Simulation summary

Compound  Symmetry  Functional  αV/3 at 300 K (r2SCAN) [×10⁻⁶ K⁻¹]  r²SCAN mean coefficient of linear thermal expansion (CLTE) between 300 and 1000 K [×10⁻⁶ K⁻¹]  Mode-averaged Grüneisen parameter at 300 K calculated with the r²SCAN functional  r2SCAN thermal pressure coefficient at 300 K [MPa/K]
GaMn4Se8  No. 216  r²SCAN, quasi-harmonic to first order  14.1  14.8  1.18  2.10
Ti2MnN3  No. 164  r²SCAN, quasi-harmonic to first order  9.5  11.1  1.89  6.45